When AlAu10Ca2Ga in P-4m2, tetragonal is calculated with r²SCAN, the optical reflectivity at a wavelength of 589 nm is 63.09 %, the refractive index n (λ = 589 nm) is 2.035, the extinction coefficient k at 589 nm is 3.584, the refractive index n (λ = 193 nm) is 1.313 and the extinction coefficient k at 193 nm is 1.496.